When cubic gadolinium boride GdB12 (space group Fm-3m, No. 225) is calculated with r2SCAN, the maximum on-site magnetic moment is 6.96 μB, the spontaneous magnetization is 0.00 T and the absolute spin polarisation at the Fermi level is 0.0 %. We ran r2SCAN+U on monoclinic magnesium manganese chromium oxide MgMnCrO4 (space group C2/c, No. 15) and found that its maximum on-site magnetic moment is 3.33 μB, its spontaneous magnetization is 0.00 T and its energetic preference for ferromagnetism over the lowest-lying alternative ordering is -37 meV per magnetic atom. We ran r2SCAN on hexagonal Gd2ScH3S3 (space group P-62m, No. 189) and found that its maximum on-site magnetic moment is 6.83 μB, its spontaneous magnetization is 0.00 T and its energetic preference for ferromagnetism over the lowest-lying alternative ordering is -2 meV per magnetic atom. We ran r2SCAN on orthorhombic rubidium mercury fluoride RbHgF4 (space group Cmmm, No. 65) and found that its maximum on-site magnetic moment is 0.30 μB, its spontaneous magnetization is 0.00 T and its energetic preference for ferromagnetism over the lowest-lying alternative ordering is -41 meV per magnetic atom.